| formula | symmetry | method | electron mass (in the ab plane) [m_e] | electron mass (along c) [m_e] |
|---|---|---|---|---|
| rhombohedral silver mercury fluoride AgHgF3 | #161 | r²SCAN | 0.37 | 0.54 |